{"formula": "bixbyite In2O3", "sg": "Ia-3", "case": "vanadium-for-In substitution, lowest-energy configuration for each charge state", "xc": "HSE06", "remark": "not checked against measurements", "charge-state +1 relaxation volume, Fermi level pinned to the valence band edge [Å^3]": -8.9, "defect relaxation volume in charge state +1 at EF = E_CBM [Å^3]": -2.9}
{"formula": "beta-Si3N4", "sg": "P63/m", "case": "(C_N + H_i) complex, lowest-energy configuration for each charge state", "xc": "DD-r2SCAN", "remark": "not checked against measurements", "relaxation volume in charge state 0 [Å^3]": 4.2, "dE_f/dε for biaxial strain in the (001) plane, tension positive, q = 0 [meV/%]": -101, "strain derivative of the defect formation energy for uniaxial stress along [100] (tensile strain positive), charge state 0, minimum over defect orientations [meV/%]": -73, "highest slope of formation energy vs. tensile strain among defect orientations, uniaxial stress along [100], charge 0 [meV/%]": 24}